* F-43m HoNiSb(100) on Pnnm RuAs2(101): r2SCAN+rVV10 with HSE06 band edges (remark: 4f levels left out) valence band offset (HoNiSb relative to RuAs2) 0.20 eV, conduction band offset (HoNiSb relative to RuAs2) -0.38 eV